Task: estimate the DD-PBE0 on HSE06 geometries result for Au on Si's site next to Ge on Si's site in diamond cubic Si [Fd-3m] (charge 0, spin 3/2, about C3v symmetry, nucleus: Si with 4 Si at 2.34 to 2.36 Å, 3.87 Å from the atom with the most spin, mean of 6 alike) (remark: the ground state is unsure; the isotropic part lacks core polarization).
Answer: isotropic ²⁹Si hyperfine coupling a -3.61 MHz and axial ²⁹Si hyperfine coupling b (A∥ = a + 2b) -1.30 MHz

Q: What does DD-PBE0 on HSE06 geometries give for a pair made of a Mg atom occupying a Si lattice site and F at an interstitial site in 4H-SiC (4H polytype, charge 0, spin 1/2, on the quasi-cubic site of Si, about Cs symmetry, nucleus: Si with 4 C at 1.86 to 1.93 Å and 1 Mg at 2.64 Å, 1.86 Å from the atom with the most spin) (remark: the isotropic part lacks core polarization)?
A: The isotropic ²⁹Si hyperfine coupling a is 25.1 MHz and the axial ²⁹Si hyperfine coupling b (A∥ = a + 2b) is -1.11 MHz.

Task: estimate the PBEsol on HSE06 geometries result for a pair made of a B atom occupying a Si lattice site and an O vacancy defect in tetragonal HfSiO₄ [I4₁/amd, no. 141] (charge 0, spin 1/2, about Cs symmetry, nucleus: Si with 4 O at 1.62 to 1.64 Å, 2.95 Å from the atom with the most spin) (remark: the isotropic part lacks core polarization).
Answer: isotropic ²⁹Si hyperfine coupling a -37.6 MHz and axial ²⁹Si hyperfine coupling b (A∥ = a + 2b) -0.71 MHz